MnPt6In (P4/mmm) by DFT-r2SCAN => imaginary part of the interband dielectric function at 0.5 eV 46, imaginary part of the interband dielectric function at 0.75 eV 49, imaginary part of the interband dielectric function at 1 eV 38, imaginary part of the interband dielectric function at 1.25 eV 30, imaginary part of the interband dielectric function at 1.5 eV 29, imaginary part of the interband dielectric function at 2 eV 26
LaZnIn4 (P2_1/m) by DFT-r2SCAN => imaginary part of the interband dielectric function at 3 eV 14, imaginary part of the interband dielectric function at 5 eV 4.3